Computed values

Sr₈Sb₅Te (I4̄) / GAM / density of states within about 0.4 eV of the Fermi energy 0.579 states/eV per atom
TaNi6Ga (P-6m2) / r²SCAN / density of states within about 0.4 eV of the Fermi energy 0.591 states/eV per atom
Y4RhNi (C2/c) / r2SCAN+rVV10 / density of states within about 0.4 eV of the Fermi energy 0.975 states/eV per atom
Pt₃Al (Pm3̄m) / GGA-PBEsol / density of states within about 0.4 eV of the Fermi energy 0.574 states/eV per atom
Sc₂Pt₅Zn (Pbam) / GGA-PBEsol / density of states within about 0.4 eV of the Fermi energy 0.155 states/eV per atom / G_Hill 95.13 GPa / polycrystalline Young's modulus (Hill) 246.9 GPa / Poisson's ratio from the Hill-averaged bulk and shear moduli 0.298 / polycrystalline P-wave velocity 4.646 km/s / speed of sound (shear waves, polycrystal) 2.493 km/s
Ba6RhSb2 (P31m), neutral Ba vacancy (11-fold site), 27-atom cell / HSE (remark: doubtful: a label or description may not fit the structure that was computed) / density of states within about 0.4 eV of the Fermi energy 0.601 states/eV per atom
MgTiIrRh (F4̄3m), neutral Ir_Mg defect, 32-atom simulation cell / GGA-PBEsol / density of states within about 0.4 eV of the Fermi energy 0.422 states/eV per atom
Co₂B (I4/mcm), Si_Co defect, 6.25% Si substitution / r²SCAN / density of states within about 0.4 eV of the Fermi energy 0.643 states/eV per atom / spin polarization near EF -56.48 % / net magnetic moment of the simulation cell (spin only) 16.91 μ_B / largest local spin magnetic moment μ_spin 1.519 μ_B
Fe₅Si₃ (P6₃/mcm) / GGA-PBEsol / density of states within about 0.4 eV of the Fermi energy 0.925 states/eV per atom / spin polarization near EF -31.90 % / largest local spin magnetic moment μ_spin 1.680 μ_B; vs expt.: ordered moment 1.55 μB (D8_8 (Mn5Si3 type), for Fe, 0 K, 6g site)
Mg₃La₄Ag (P4/mmm), neutral V_La defect (8-fold site), 32-atom simulation cell / r2SCAN+SOC / density of states within about 0.4 eV of the Fermi energy 1.037 states/eV per atom
ScAgZnAl (F-43m), Sn substituting for Al, 1 in 8 / r2SCAN+D3(BJ) / density of states within about 0.4 eV of the Fermi energy 0.318 states/eV per atom
Ni₂Zn₃Ge (Fd3̄m), Fe_Ni defect, 1-in-8 replacement / BEEF-vdW / density of states within about 0.4 eV of the Fermi energy 0.378 states/eV per atom / spin polarization near EF -11.45 % / largest local spin magnetic moment μ_spin 1.595 μ_B
Ca2PdZn4Si3 (P-4m2), Ga substituting for Zn (site 3 of 3), 1 in 12 / GGA-PBEsol (remark: doubtful: it relaxed to a cell whose proportions differ from the given one's by over 8%) / density of states within about 0.4 eV of the Fermi energy 0.292 states/eV per atom
Hf2NiAl3 (P63/mmc), Zr substituting for Hf, 1 in 12 / HSE / density of states within about 0.4 eV of the Fermi energy 0.610 states/eV per atom
K₃TiTa₂O₉ (P3̄m1), neutral V_Ta defect, 30-atom simulation cell / HSE (remark: doubtful: the cell, or its vacuum, may be too small for this result) / density of states within about 0.4 eV of the Fermi energy 0.260 states/eV per atom
HfNi₂Si₂ (I4/mmm) / LDA / density of states within about 0.4 eV of the Fermi energy 0.555 states/eV per atom